formula & symmetry & system & functional & lowest optical phonon frequency at Γ (imaginary shown as negative) [cm-1] \\
\hline
monoclinic AlInSi₂S₆ & Cm & uniaxial [100] strain of +2.4%, laterally clamped & HSE06+D3(BJ) & 66.16 \\
VTiCN & R3m & at 7.5 GPa & HISS & 212.7 \\